{"compound": "amorphous InGaZnO₄ generated with a cooling rate of 3 K/ps", "system": "In atom (neighbours O at 2.03, 2.09, 2.20, 2.24 and 2.34 Å; nearest metal Zn at 2.88 Å; 2.65 Å from the defect) at interstitial H (charge +1; as a hydroxyl; nearest metals Zn at 2.5 Å, Zn at 2.6 Å, In at 2.7 Å, Zn at 2.9 Å and Zn at 3.0 Å)", "method": "r2SCAN meta-GGA", "remark": "such values missed their lab check, which had only other elements; a learned potential made the glass", "¹¹⁵In quadrupole coupling C_Q (eQV_zz/h) [MHz]": -320, "quadrupolar asymmetry": 0.19}